Simulation summary

orthorhombic Ir₅Pt [Cmmm], (001)-plane biaxial strain: +2%, cell clamped out of plane
functional: hybrid DFT (HSE06)
computed energy band gap: 0.00 eV

cubic Ti₆In₂N [Fm3̄m]
functional: HISS
computed energy band gap: 0.00 eV